{"compound": "Si dangling bond with two N and one O back bonds near the Si(001)/Si2N2O interface", "system": "3.4 Å into the amorphous Si2N2O from interface 2, total charge 0, reaction: Si-H + HF → Si-F + H2", "method": "r²SCAN+rVV10", "remark": "one path at one site in one model; the reactants have a lower arrangement; not checked against measurements", "initial-state energy relative to the isolated neutral passivated site and gas-phase HF [eV]": -0.12}